{"formula": "pristine Al(111)", "case": "ordered monolayer of the alcohol C4H10O (R-OH → RO* + ½ H2, R = butyl), 3.63 molecules per nm², 1 per cell", "xc": "r2SCAN+rVV10 on rev-vdW-DF2 geometries", "remark": "not checked against measurements", "surface work function prior to functionalisation [eV]": 4.17}
{"formula": "unpassivated θ-TaN(0001), Ta-terminated", "case": "ordered monolayer of the amine C4H11N (R-NH2 → RNH2*, R = butyl), 5.38 molecules per nm², 2 per cell", "xc": "r2SCAN+rVV10 on rev-vdW-DF2 geometries", "remark": "not checked against measurements", "surface work function prior to functionalisation [eV]": 5.24}
{"formula": "pristine Ti(0001)", "case": "ordered monolayer of the thiol C6H6S (R-SH → RS* + ½ H2, R = phenyl), 3.37 molecules per nm², 1 per cell", "xc": "BEEF-vdW on rev-vdW-DF2 geometries", "remark": "not checked against measurements; r2SCAN+rVV10's magnetism here may be an artefact", "surface work function prior to functionalisation [eV]": 4.53}
{"formula": "pristine Ag(111)", "case": "ordered monolayer of the phosphonic acid C18H39O3P (R-PO(OH)2 → RPO3* + H2, R = octadecyl), 3.47 molecules per nm², 1 per cell", "xc": "optB88-vdW on rev-vdW-DF2 geometries", "remark": "not checked against measurements; noisy by about 0.05 eV", "surface work function prior to functionalisation [eV]": 4.78}
{"formula": "bare Mo(110)", "case": "ordered monolayer of C6H6O (R-OH → RO* + ½ H2, R = phenyl), 3.58 molecules per nm², 1 per cell", "xc": "optB88-vdW on rev-vdW-DF2 geometries", "remark": "not checked against measurements; noisy by about 0.05 eV", "surface work function prior to functionalisation [eV]": 4.84}
{"formula": "pristine Ir(111)", "case": "ordered monolayer of the phosphonic acid C2H7O3P (R-PO(OH)2 → RPO3H* + ½ H2, R = ethyl), 3.93 molecules per nm², 1 per cell", "xc": "optB88-vdW on rev-vdW-DF2 geometries", "remark": "not checked against measurements; noisy by about 0.05 eV", "surface work function prior to functionalisation [eV]": 5.77}
{"formula": "clean RuAl(110) surface", "case": "ordered monolayer of the thiol C12H23F3S (R-SH → RS* + ½ H2, R = 12,12,12-trifluorododecyl), 3.19 molecules per nm², 2 per cell", "xc": "optB88-vdW on rev-vdW-DF2 geometries", "remark": "not checked against measurements; r2SCAN+rVV10's magnetism here may be an artefact; noisy by about 0.05 eV", "surface work function prior to functionalisation [eV]": 4.92}
{"formula": "clean RuO2(110) surface", "case": "ordered monolayer of the thiol C8H18S (R-SH → RS* + H*, R = octyl, H* on a surface anion), 3.4 molecules per nm², 2 per cell", "xc": "r2SCAN+rVV10 on rev-vdW-DF2 geometries", "remark": "not checked against measurements; r2SCAN+rVV10's magnetism here may be an artefact", "surface work function prior to functionalisation [eV]": 5.61}
{"formula": "pristine Rh(111)", "case": "ordered monolayer of the carboxylic acid C9H18O2 (R-COOH → RCOO* + ½ H2, R = octyl), 4.02 molecules per nm², 1 per cell", "xc": "optB88-vdW on rev-vdW-DF2 geometries", "remark": "not checked against measurements; noisy by about 0.05 eV", "surface work function prior to functionalisation [eV]": 5.45}
{"formula": "clean TiC(100) surface", "case": "ordered monolayer of the thiol C10H5F17S (R-SH → RS* + ½ H2, R = 1H,1H,2H,2H-perfluorodecyl), 2.68 molecules per nm², 1 per cell", "xc": "optB88-vdW on rev-vdW-DF2 geometries", "remark": "not checked against measurements; noisy by about 0.05 eV", "surface work function prior to functionalisation [eV]": 4.69}
{"formula": "bare WC(0001), ending in W", "case": "ordered monolayer of the carboxylic acid C19H38O2 (R-COOH → RCOO* + ½ H2, R = octadecyl), 3.9 molecules per nm², 2 per cell", "xc": "rev-vdW-DF2", "remark": "not checked against measurements", "surface work function prior to functionalisation [eV]": 5.18}